Simulation summary

PtCoGeSi (space group P4mm, No. 99), (110) surface plane, 9.3 Å film
functional: LDA
electron work function: 5.2 eV

α-PbO2-type SnO2 (space group Pbcn, No. 60), (100) surface plane, 9.5 Å film
functional: MACE-MPA-0 (machine-learned potential)
surface energy σ: 1.6 J/m²